one additional F atom incorporated in an amorphous Ta₅₀N₃₂O₁₈ matrix, average over simulation cells, lowest-energy site half occupied, in equilibrium with F₂ treated as an ideal gas
functional: PBEsol on rescaled r²SCAN geometries
remark: not checked against measurements; a site's energy may be too low, if the glass itself settled; a cell of the glass isn't fully settled; a most stable site has a host atom moved to another place, and a lower one may have been missed; a learned potential made the glass
gas pressure at 25 °C as log₁₀(p/bar): -133.2
gas pressure at 100 °C as log₁₀(p/bar): -104.7
gas pressure at 400 °C as log₁₀(p/bar): -54.3

an extra O atom in amorphous W4N, mean over cells, most stable site half filled in equilibrium with ideal triplet O2 gas
functional: PBEsol on rescaled r²SCAN geometries
remark: not checked against measurements; a site's energy may be too low, if the glass itself settled; a most stable site has a host atom moved to another place, and a lower one may have been missed; the glass itself settled at a site, which makes this unsure; a cell of the glass isn't fully settled; the search's rougher settings may have chosen the wrong site or path; a learned potential made the glass
gas pressure at 25 °C as log₁₀(p/bar): -87.1
gas pressure at 100 °C as log₁₀(p/bar): -67.6
gas pressure at 400 °C as log₁₀(p/bar): -33.2

one additional O atom incorporated in an amorphous Hf₄₁Si₁₁N₄₈ matrix, averaged over cells, most stable site half occupied in equilibrium with ideal triplet O₂ gas
functional: r2SCAN
remark: not checked against measurements; a most stable site has a host atom moved to another place, and a lower one may have been missed; a learned potential made the glass
gas pressure at 25 °C as log₁₀(p/bar): -175.2
gas pressure at 100 °C as log₁₀(p/bar): -138.1
gas pressure at 400 °C as log₁₀(p/bar): -72.5

an extra Br atom in amorphous WN, mean over cells, most stable site half filled in equilibrium with ideal Br2 gas
functional: r2SCAN
remark: not checked against measurements; a site's energy may be too low, if the glass itself settled; a most stable site has a host atom moved to another place, and a lower one may have been missed; the glass itself settled at a site, which makes this unsure; a learned potential made the glass
gas pressure at 25 °C as log₁₀(p/bar): 25.9
gas pressure at 100 °C as log₁₀(p/bar): 22.6
gas pressure at 400 °C as log₁₀(p/bar): 16.7